We ran ωB97M-V//ωB97X-D3(BJ) on the gas-phase dissociation As(NH2)(OtBu)2⁻ → As(OtBu)2⁻ + NH2 (remark: not checked against measurements; the ion is at best metastable) and found that its 0 K dissociation energy is 1.90 eV.
We ran ωB97M-V//ωB97X-D3(BJ) on the gas-phase dissociation Cu(OH)(iPr-amd)⁺ → Cu(OH) + iPr-amd⁺ (rearranged) (iPr-amd: N,N'-diisopropylacetamidinato) (remark: not checked against measurements) and found that its 0 K dissociation energy is 0.98 eV.